Calculated properties

SevenNet-0 (machine-learned potential) predicts that SnHf₂GeO₈ (space group #47) has a transverse elastic wave velocity in the polycrystal of 3.388 km/s and a Debye temperature derived from elastic moduli of 492.2 K.
r²SCAN predicts that Co₄W₄Ta (space group #139) (fixed TaW₄Mo₄ cell) has a transverse elastic wave velocity in the polycrystal of 2.089 km/s and a Debye temperature derived from elastic moduli of 275.9 K.
PET-OMat-S (machine-learned potential) gives NaRuFeP2 (space group F222) (F222 order) a transverse elastic wave velocity in the polycrystal of 3.418 km/s and a Debye temperature derived from elastic moduli of 458.3 K.
GAM gives Ga2Al4P3As3 (space group P3m1) a transverse elastic wave velocity in the polycrystal of 3.650 km/s and a Debye temperature derived from elastic moduli of 427.4 K.